Calculated properties

Compound & Symmetry & Functional & K0 [GPa] \\
\hline
hexagonal Zr2V3Ir intermetallic & P63/mmc, #194 & PET-OMAD-S (machine-learned potential) & 157 \\
triclinic Mn5FePt2Ni8 intermetallic & P-1, #2 & MACE-MPA-0 (machine-learned potential) & 156 \\
Hf3Ti4C2N5 & R3m & PET-OMat-S (machine-learned potential) & 248 \\
tetragonal ZrPdIn5 intermetallic & P4/mmm, #123 & GGA-PBEsol & 86 \\
orthorhombic CoNiRu2Cu3 intermetallic & Imm2, #44 & PET-OMat-S (machine-learned potential) & 177 \\
monoclinic Hg2Zn2S3Se & Cm, #8 & GGA-PBEsol & 65 \\
monoclinic AgSbSe3 & C2/m, #12 & GGA-PBEsol & 36 \\
LiScPb2O6 & R3 & SevenNet-0 (machine-learned potential) & 89 \\
rhombohedral Ti3Mo2 intermetallic & R-3m, #166 & MACE-MPA-0 (machine-learned potential) & 148 \\
tetragonal Mn5FeCo4 intermetallic & P4/mmm, #123 & PET-OMat-S (machine-learned potential) & 168 \\
monoclinic CaRu2S5O & Cm, #8 & SevenNet-0 (machine-learned potential) & 78 \\
InGa4P2As3 & I-4m2 & PET-OMat-S (machine-learned potential) & 62 \\